DFT results

| Crystal | Symmetry | Case | Method | Result |
|---|---|---|---|---|
| francium lutetium silver bromide (Fr₂LuAgBr₆) | No. 225 | [110] axis strained uniaxially by +0.75% | DFT-PBEsol | elastic strain energy 0.149 meV atom⁻¹; uniaxial stress (tension positive) 0.189 GPa |
| AlGa₂BN₄ | No. 111 | biaxially strained by +0.75% in the (001) plane | SOGGA | elastic strain energy 1.066 meV atom⁻¹; average in-plane normal stress (+ tensile, − compressive) 2.502 GPa |
| ordered K₀.₄Li₀.₆I | No. 12 | [001], [010] shear strain component = +1.8% | DFT (LDA) | elastic strain energy 0.323 meV atom⁻¹; σ_shear 0.181 GPa |
| PbSnGe₃Si₃ | No. 6 | +1.6% equibiaxial strain in (001), other strain components zero | GFN1-xTB (tight binding) | elastic strain energy 5.391 meV atom⁻¹; average in-plane normal stress (+ tensile, − compressive) 2.008 GPa |
| barium molybdenum oxide (Ba₃MoO₆) | No. 12 | biaxially strained by +1% in the (010) plane | DFT-PBEsol | elastic strain energy 1.631 meV atom⁻¹; average in-plane normal stress (+ tensile, − compressive) 1.559 GPa |
| PbCdGeO₄ | No. 26 | +1.6% equibiaxial strain in (100), other strain components zero | HSEsol+SOC | elastic strain energy 4.262 meV atom⁻¹; average in-plane normal stress (+ tensile, − compressive) 3.035 GPa |
| potassium sodium indium iodide (K₂NaInI₄) | No. 10 | [010] axis strained uniaxially by +1.5% | mBEEF | elastic strain energy 0.514 meV atom⁻¹; uniaxial stress (tension positive) 0.263 GPa |
| bismuth oxytelluride | No. 139 | biaxially strained by +1.6% in the (001) plane | MACE-MPA-0 (machine-learned potential) | elastic strain energy 4.898 meV atom⁻¹; average in-plane normal stress (+ tensile, − compressive) 2.316 GPa |